First-principles data

La₃Se₄ (I-43d, no. 220), P substitutional on Se, x_P = 12.5%; r²SCAN-L; DOS within ~0.4 eV of E_F: 0.634 states/eV per atom
MgPt5Pd2 (C2/m), Ni substituting for Pd, 1 in 8; SCAN+rVV10; DOS within ~0.4 eV of E_F: 0.903 states/eV per atom
LaAuGe (P-6m2, no. 187), As substitutional on Ge, 1/12 substitution; HISS; DOS within ~0.4 eV of E_F: 0.395 states/eV per atom
TiHf₂NbO₈ (P1, no. 1), neutral O vacancy defect (site 3 of 4), cell size N_atoms = 36; HSE06; DOS within ~0.4 eV of E_F: 0.057 states/eV per atom; degree of spin polarisation around E_F: 69.92 %; cell spin magnetic moment: 3 Bohr magnetons; largest on-site spin moment: 0.692 Bohr magnetons